Relaxed structures from a DFT study of Al(CH3)2Cl adsorbed on Al-terminated RuAl(100) precovered with 14.9 Al per nm²

They can include metastable forms and reference structures, such as a clean host or a free molecule. Learned potentials proposed many of the starting structures, and made any amorphous part.

A slab (Al65C2ClH6Ru36), relaxed in rev-vdW-DF2 with the first 48 atoms held:
110
Lattice="10.7907 0 0 -4.1503 9.9606 0 0 0 30" pbc="T T F"
Al 0 0 6
Al 4.15 0.83 6
Al 8.3 1.66 6
Al 1.66 2.49 6
Al 5.81 3.32 6
Al -0.83 4.15 6
Al 3.32 4.98 6
Al 7.471 5.81 6
Al 0.83 6.64 6
Al 4.98 7.471 6
Al -1.66 8.3 6
Al 2.49 9.131 6
Ru 2.075 0.415 7.496
Ru 6.225 1.245 7.496
Ru -0.415 2.075 7.496
Ru 3.735 2.905 7.496
Ru 7.886 3.735 7.496
Ru 1.245 4.565 7.496
Ru 5.395 5.395 7.496
Ru -1.245 6.225 7.496
Ru 2.905 7.056 7.496
Ru 7.055 7.886 7.496
Ru 0.415 8.716 7.496
Ru 4.565 9.546 7.496
Al 0 0 8.993
Al 4.15 0.83 8.993
Al 8.3 1.66 8.993
Al 1.66 2.49 8.993
Al 5.81 3.32 8.993
Al -0.83 4.15 8.993
Al 3.32 4.98 8.993
Al 7.471 5.81 8.993
Al 0.83 6.64 8.993
Al 4.98 7.471 8.993
Al -1.66 8.3 8.993
Al 2.49 9.131 8.993
Ru 2.075 0.415 10.489
Ru 6.225 1.245 10.489
Ru -0.415 2.075 10.489
Ru 3.735 2.905 10.489
Ru 7.886 3.735 10.489
Ru 1.245 4.565 10.489
Ru 5.395 5.395 10.489
Ru -1.245 6.225 10.489
Ru 2.905 7.056 10.489
Ru 7.055 7.886 10.489
Ru 0.415 8.716 10.489
Ru 4.565 9.546 10.489
Al 4.129 0.849 11.946
Al -0.803 4.137 11.944
Al 8.333 1.628 11.957
Al 1.662 2.491 11.985
Al 5.779 3.341 11.951
Al 3.322 4.983 11.993
Al 7.432 5.839 11.959
Al 0.862 6.62 11.952
Al 4.984 7.478 12.01
Al -1.701 8.32 11.957
Al 2.531 9.107 11.962
Al 6.633 9.95 12.001
Ru 6.238 1.238 13.422
Ru 7.886 3.732 13.416
Ru -1.257 6.233 13.417
Ru 0.413 8.714 13.419
Ru 2.076 0.421 13.544
Ru -0.41 2.08 13.542
Ru 3.73 2.9 13.554
Ru 1.243 4.558 13.554
Ru 5.389 5.4 13.58
Ru 2.912 7.052 13.585
Ru 7.046 7.895 13.63
Ru 4.576 9.54 13.634
Al 4.218 0.789 14.747
Al 5.871 3.27 14.747
Al -0.894 4.197 14.747
Al 0.755 6.673 14.745
Al 8.252 1.717 14.782
Al 7.532 5.755 14.773
Al -1.591 8.274 14.779
Al 2.416 9.167 14.782
Al 0.029 0.046 14.909
Al 1.658 2.487 14.904
Al 3.308 4.96 14.897
Al 4.968 7.449 14.956
Al 3.927 2.768 16.56
Al 1.044 4.689 16.561
Al 5.561 5.213 16.62
Al 2.654 7.132 16.629
Al 7.245 7.747 16.648
Al 2.362 0.323 16.673
Al -0.611 2.303 16.671
Al 4.356 9.688 16.674
Al 6.225 1.246 16.765
Al 7.874 3.745 16.773
Al -1.254 6.225 16.759
Al 0.422 8.705 16.765
Al 0.058 0.086 17.989
Al 1.703 2.555 18.052
Al 3.273 4.904 18.065
Al 4.894 7.383 18.063
H -2.394 6.975 19.742
Cl 6.622 9.9 20.256
H 7.567 5.538 20.378
C 7.705 6.622 20.526
Al 5.978 7.572 20.467
H -2.588 6.764 21.5
H 3.85 8.288 21.764
C 4.685 7.595 21.948
H 4.256 6.592 22.104
H 5.173 7.895 22.889

A slab (Al65C2ClH6Ru36), relaxed in rev-vdW-DF2 with the first 48 atoms held:
110
Lattice="10.7907 0 0 -4.1503 9.9606 0 0 0 30" pbc="T T F"
Al 0 0 6
Al 4.15 0.83 6
Al 8.3 1.66 6
Al 1.66 2.49 6
Al 5.81 3.32 6
Al -0.83 4.15 6
Al 3.32 4.98 6
Al 7.471 5.81 6
Al 0.83 6.64 6
Al 4.98 7.471 6
Al -1.66 8.3 6
Al 2.49 9.131 6
Ru 2.075 0.415 7.496
Ru 6.225 1.245 7.496
Ru -0.415 2.075 7.496
Ru 3.735 2.905 7.496
Ru 7.886 3.735 7.496
Ru 1.245 4.565 7.496
Ru 5.395 5.395 7.496
Ru -1.245 6.225 7.496
Ru 2.905 7.056 7.496
Ru 7.055 7.886 7.496
Ru 0.415 8.716 7.496
Ru 4.565 9.546 7.496
Al 0 0 8.993
Al 4.15 0.83 8.993
Al 8.3 1.66 8.993
Al 1.66 2.49 8.993
Al 5.81 3.32 8.993
Al -0.83 4.15 8.993
Al 3.32 4.98 8.993
Al 7.471 5.81 8.993
Al 0.83 6.64 8.993
Al 4.98 7.471 8.993
Al -1.66 8.3 8.993
Al 2.49 9.131 8.993
Ru 2.075 0.415 10.489
Ru 6.225 1.245 10.489
Ru -0.415 2.075 10.489
Ru 3.735 2.905 10.489
Ru 7.886 3.735 10.489
Ru 1.245 4.565 10.489
Ru 5.395 5.395 10.489
Ru -1.245 6.225 10.489
Ru 2.905 7.056 10.489
Ru 7.055 7.886 10.489
Ru 0.415 8.716 10.489
Ru 4.565 9.546 10.489
Al 7.448 5.83 11.944
Al 2.516 9.118 11.946
Al 0.002 0.003 11.993
Al 4.113 0.858 11.962
Al 8.332 1.639 11.951
Al 1.665 2.497 12.01
Al 5.768 3.338 11.957
Al -0.789 4.125 11.959
Al 3.313 4.969 12.001
Al 0.863 6.61 11.957
Al 4.981 7.472 11.984
Al -1.691 8.323 11.952
Ru 6.214 1.255 13.422
Ru 7.882 3.735 13.416
Ru -1.233 6.217 13.417
Ru 0.415 8.713 13.419
Ru 5.397 5.402 13.541
Ru 2.91 7.059 13.544
Ru 2.069 0.42 13.585
Ru -0.409 2.071 13.581
Ru 3.726 2.913 13.634
Ru 1.257 4.56 13.632
Ru 7.049 7.88 13.554
Ru 4.562 9.538 13.554
Al 8.23 1.697 14.747
Al 7.538 5.769 14.747
Al -1.601 8.244 14.745
Al 2.426 9.177 14.747
Al 4.213 0.775 14.782
Al 5.882 3.297 14.782
Al -0.906 4.186 14.773
Al 0.779 6.694 14.778
Al 3.352 5.024 14.909
Al 4.979 7.466 14.904
Al 6.626 9.941 14.897
Al 1.645 2.47 14.956
Al 2.242 0.211 16.628
Al -0.648 2.157 16.619
Al 1.043 4.687 16.646
Al 7.246 7.747 16.561
Al 4.365 9.669 16.56
Al 3.95 2.768 16.673
Al 5.68 5.301 16.673
Al 2.71 7.284 16.671
Al 6.227 1.244 16.765
Al 7.899 3.728 16.774
Al -1.243 6.218 16.761
Al 0.403 8.717 16.766
Al 3.373 5.066 17.989
Al 1.615 2.377 18.057
Al 5.023 7.535 18.053
Al 6.588 9.887 18.065
H -0.158 5.395 19.762
Cl 3.248 4.953 20.256
H -1.128 4.055 20.409
Al 1.376 3.426 20.47
C -0.191 4.621 20.546
H -0.252 5.133 21.521
H 2.901 1.754 21.733
C 1.933 2.239 21.933
H 1.19 1.441 22.091
H 2.025 2.797 22.879

A slab (Al65C2ClH6Ru36), relaxed in rev-vdW-DF2 with the first 48 atoms held:
110
Lattice="10.7907 0 0 -4.1503 9.9606 0 0 0 30" pbc="T T F"
Al 0 0 6
Al 4.15 0.83 6
Al 8.3 1.66 6
Al 1.66 2.49 6
Al 5.81 3.32 6
Al -0.83 4.15 6
Al 3.32 4.98 6
Al 7.471 5.81 6
Al 0.83 6.64 6
Al 4.98 7.471 6
Al -1.66 8.3 6
Al 2.49 9.131 6
Ru 2.075 0.415 7.496
Ru 6.225 1.245 7.496
Ru -0.415 2.075 7.496
Ru 3.735 2.905 7.496
Ru 7.886 3.735 7.496
Ru 1.245 4.565 7.496
Ru 5.395 5.395 7.496
Ru -1.245 6.225 7.496
Ru 2.905 7.056 7.496
Ru 7.055 7.886 7.496
Ru 0.415 8.716 7.496
Ru 4.565 9.546 7.496
Al 0 0 8.993
Al 4.15 0.83 8.993
Al 8.3 1.66 8.993
Al 1.66 2.49 8.993
Al 5.81 3.32 8.993
Al -0.83 4.15 8.993
Al 3.32 4.98 8.993
Al 7.471 5.81 8.993
Al 0.83 6.64 8.993
Al 4.98 7.471 8.993
Al -1.66 8.3 8.993
Al 2.49 9.131 8.993
Ru 2.075 0.415 10.489
Ru 6.225 1.245 10.489
Ru -0.415 2.075 10.489
Ru 3.735 2.905 10.489
Ru 7.886 3.735 10.489
Ru 1.245 4.565 10.489
Ru 5.395 5.395 10.489
Ru -1.245 6.225 10.489
Ru 2.905 7.056 10.489
Ru 7.055 7.886 10.489
Ru 0.415 8.716 10.489
Ru 4.565 9.546 10.489
Al 5.789 3.339 11.946
Al 0.857 6.628 11.944
Al 0.004 0.007 12.011
Al 4.109 0.849 11.957
Al 8.341 1.636 11.962
Al 1.653 2.479 12.001
Al -0.798 4.118 11.957
Al 3.322 4.981 11.984
Al 7.439 5.832 11.951
Al 4.982 7.473 11.993
Al -1.699 8.329 11.96
Al 2.522 9.11 11.952
Ru 6.223 1.244 13.419
Ru 7.898 3.729 13.422
Ru -1.244 6.222 13.416
Ru 0.403 8.723 13.417
Ru 3.736 2.911 13.544
Ru 1.25 4.57 13.54
Ru 2.066 0.424 13.632
Ru -0.405 2.07 13.634
Ru 5.39 5.39 13.554
Ru 2.903 7.047 13.554
Ru 7.049 7.89 13.581
Ru 4.572 9.542 13.585
Al 5.878 3.279 14.747
Al 7.531 5.76 14.747
Al 0.766 6.686 14.747
Al 2.415 9.164 14.745
Al 4.22 0.804 14.779
Al 8.226 1.697 14.781
Al -0.878 4.208 14.782
Al -1.598 8.244 14.773
Al 1.688 2.537 14.909
Al 3.317 4.977 14.903
Al 4.968 7.45 14.897
Al 6.627 9.94 14.957
Al 2.266 0.275 16.648
Al 5.586 5.258 16.559
Al 2.704 7.178 16.561
Al 7.22 7.702 16.62
Al 4.313 9.621 16.627
Al -0.624 2.222 16.673
Al 4.021 2.814 16.67
Al 1.048 4.791 16.674
Al 6.231 1.236 16.766
Al 7.884 3.737 16.765
Al -1.257 6.235 16.776
Al 0.408 8.715 16.764
Al 1.718 2.569 17.989
Al 3.363 5.044 18.053
Al 4.933 7.394 18.065
Al 6.553 9.878 18.055
H -0.835 9.327 19.811
Cl 1.671 2.412 20.256
Al 0.925 0.114 20.486
H -1.735 7.968 20.516
C -1.545 9.05 20.608
H -1.045 9.218 21.576
H 9.579 0.95 21.689
C 10.374 0.226 21.918
H 5.745 9.207 22.079
H 0.05 0.526 22.871

A slab (Al65C2ClH6Ru36), relaxed in rev-vdW-DF2 with the first 48 atoms held:
110
Lattice="10.7907 0 0 -4.1503 9.9606 0 0 0 30" pbc="T T F"
Al 0 0 6
Al 4.15 0.83 6
Al 8.3 1.66 6
Al 1.66 2.49 6
Al 5.81 3.32 6
Al -0.83 4.15 6
Al 3.32 4.98 6
Al 7.471 5.81 6
Al 0.83 6.64 6
Al 4.98 7.471 6
Al -1.66 8.3 6
Al 2.49 9.131 6
Ru 2.075 0.415 7.496
Ru 6.225 1.245 7.496
Ru -0.415 2.075 7.496
Ru 3.735 2.905 7.496
Ru 7.886 3.735 7.496
Ru 1.245 4.565 7.496
Ru 5.395 5.395 7.496
Ru -1.245 6.225 7.496
Ru 2.905 7.056 7.496
Ru 7.055 7.886 7.496
Ru 0.415 8.716 7.496
Ru 4.565 9.546 7.496
Al 0 0 8.993
Al 4.15 0.83 8.993
Al 8.3 1.66 8.993
Al 1.66 2.49 8.993
Al 5.81 3.32 8.993
Al -0.83 4.15 8.993
Al 3.32 4.98 8.993
Al 7.471 5.81 8.993
Al 0.83 6.64 8.993
Al 4.98 7.471 8.993
Al -1.66 8.3 8.993
Al 2.49 9.131 8.993
Ru 2.075 0.415 10.489
Ru 6.225 1.245 10.489
Ru -0.415 2.075 10.489
Ru 3.735 2.905 10.489
Ru 7.886 3.735 10.489
Ru 1.245 4.565 10.489
Ru 5.395 5.395 10.489
Ru -1.245 6.225 10.489
Ru 2.905 7.056 10.489
Ru 7.055 7.886 10.489
Ru 0.415 8.716 10.489
Ru 4.565 9.546 10.489
Al 8.328 1.647 11.944
Al -1.682 8.319 11.946
Al 0.002 0.001 11.984
Al 4.119 0.851 11.951
Al 1.662 2.493 11.993
Al 5.772 3.348 11.959
Al -0.798 4.13 11.952
Al 3.324 4.987 12.01
Al 7.43 5.829 11.957
Al 0.871 6.617 11.962
Al 4.973 7.46 12.001
Al 2.523 9.099 11.957
Ru 6.226 1.242 13.416
Ru 7.873 3.743 13.417
Ru -1.247 6.224 13.42
Ru 0.428 8.709 13.422
Ru 7.057 7.892 13.544
Ru 4.571 9.55 13.541
Ru 2.07 0.409 13.554
Ru -0.417 2.067 13.554
Ru 3.729 2.91 13.581
Ru 1.252 4.562 13.585
Ru 5.387 5.405 13.63
Ru 2.916 7.05 13.634
Al 4.211 0.779 14.747
Al 8.237 1.707 14.746
Al -0.904 4.183 14.745
Al -1.592 8.26 14.747
Al 5.872 3.264 14.772
Al 7.54 5.784 14.778
Al 0.756 6.677 14.782
Al 2.442 9.187 14.782
Al 1.648 2.47 14.897
Al 5.009 7.517 14.909
Al 6.638 9.958 14.904
Al 3.308 4.959 14.956
Al 2.267 0.277 16.56
Al -0.616 2.199 16.562
Al 3.9 2.722 16.619
Al 0.994 4.641 16.629
Al 5.585 5.257 16.646
Al 2.697 7.2 16.675
Al 7.343 7.793 16.672
Al 4.369 9.773 16.672
Al 6.214 1.255 16.772
Al 7.877 3.735 16.757
Al -1.238 6.215 16.765
Al 0.415 8.717 16.765
Al 5.04 7.556 17.988
Al 0.043 0.064 18.052
Al 1.613 2.413 18.065
Al 3.234 4.894 18.06
H 6.756 4.482 19.727
H 5.924 3.035 20.336
Cl 4.978 7.399 20.255
C 6.063 4.117 20.503
Al 4.336 5.069 20.457
H 6.558 4.241 21.48
H 2.209 5.767 21.766
C 3.051 5.082 21.944
H 2.631 4.075 22.102
H 3.543 5.385 22.882

A slab (Al65C2ClH6Ru36), relaxed in rev-vdW-DF2 with the first 48 atoms held:
110
Lattice="10.7907 0 0 -4.1503 9.9606 0 0 0 30" pbc="T T F"
Al 0 0 6
Al 4.15 0.83 6
Al 8.3 1.66 6
Al 1.66 2.49 6
Al 5.81 3.32 6
Al -0.83 4.15 6
Al 3.32 4.98 6
Al 7.471 5.81 6
Al 0.83 6.64 6
Al 4.98 7.471 6
Al -1.66 8.3 6
Al 2.49 9.131 6
Ru 2.075 0.415 7.496
Ru 6.225 1.245 7.496
Ru -0.415 2.075 7.496
Ru 3.735 2.905 7.496
Ru 7.886 3.735 7.496
Ru 1.245 4.565 7.496
Ru 5.395 5.395 7.496
Ru -1.245 6.225 7.496
Ru 2.905 7.056 7.496
Ru 7.055 7.886 7.496
Ru 0.415 8.716 7.496
Ru 4.565 9.546 7.496
Al 0 0 8.993
Al 4.15 0.83 8.993
Al 8.3 1.66 8.993
Al 1.66 2.49 8.993
Al 5.81 3.32 8.993
Al -0.83 4.15 8.993
Al 3.32 4.98 8.993
Al 7.471 5.81 8.993
Al 0.83 6.64 8.993
Al 4.98 7.471 8.993
Al -1.66 8.3 8.993
Al 2.49 9.131 8.993
Ru 2.075 0.415 10.489
Ru 6.225 1.245 10.489
Ru -0.415 2.075 10.489
Ru 3.735 2.905 10.489
Ru 7.886 3.735 10.489
Ru 1.245 4.565 10.489
Ru 5.395 5.395 10.489
Ru -1.245 6.225 10.489
Ru 2.905 7.056 10.489
Ru 7.055 7.886 10.489
Ru 0.415 8.716 10.489
Ru 4.565 9.546 10.489
Al 5.779 3.33 11.948
Al 7.447 5.831 11.944
Al 4.123 0.855 11.955
Al 8.33 1.63 11.958
Al 1.661 2.501 11.996
Al -0.788 4.131 11.959
Al 3.311 4.974 11.993
Al 0.855 6.62 11.954
Al 4.981 7.477 11.986
Al -1.689 8.317 11.952
Al 2.52 9.118 11.954
Al 6.635 9.957 11.994
Ru 6.221 1.249 13.444
Ru 7.893 3.729 13.403
Ru -1.242 6.219 13.436
Ru 0.402 8.734 13.426
Ru 5.388 5.385 13.546
Ru 2.912 7.05 13.547
Ru 2.058 0.431 13.563
Ru -0.398 2.065 13.573
Ru 3.732 2.906 13.567
Ru 1.251 4.565 13.61
Ru 7.055 7.878 13.555
Ru 4.573 9.545 13.594
Al 7.52 5.754 14.737
Al 0.778 6.714 14.744
Al 2.419 9.162 14.75
Al 4.184 0.801 14.796
Al 8.252 1.717 14.773
Al 5.879 3.288 14.761
Al -0.902 4.166 14.783
Al -1.611 8.282 14.759
Al 1.679 2.492 14.922
Al 3.341 4.982 14.928
Al 4.983 7.446 14.881
Al -4.135 9.93 14.929
Al 4.388 9.645 16.536
Al 1.048 4.788 16.588
Al 5.616 5.262 16.611
Al -1.246 6.223 16.633
Al 2.705 7.218 16.607
Al 7.253 7.688 16.583
Al 6.275 1.224 16.719
Al -0.609 2.136 16.715
Al 4.073 2.778 16.733
Al 2.246 0.273 16.78
Al 7.907 3.716 16.824
Al 0.397 8.725 16.786
Al 1.753 2.681 18.04
Al 3.349 5.051 18.046
Al 4.976 7.461 18.059
Al 6.572 9.775 18.105
Al 9.523 3.02 19.295
H -0.37 5.497 19.467
H 8.022 0.891 19.651
H -2.135 5.44 19.726
C -1.189 4.903 19.904
Cl 1.111 2.539 20.187
C 8.41 1.714 20.271
H 7.543 2.248 20.696
H -1.02 4.871 20.995
H 8.973 1.266 21.106
